DFT results

| compound | space group | method | remark | energy of mixing from RuAl and PtAl in the Pm-3m structure [meV/atom] |
|---|---|---|---|---|
| RuPt5Al6 | C2/m, #12 | optB88-vdW | doubtful: it includes the strain energy of another functional's geometry | -40.97 |